Computed values

gaseous InMe(NMe2), name: (dimethylamido)(methyl)indium; ωB97X-D3(BJ); zero-point energy: 3.172 eV
gaseous RuOI2, name: diiodooxoruthenium; ωB97X-D3(BJ) (remark: a ground state's spin is unsure); zero-point energy: 0.122 eV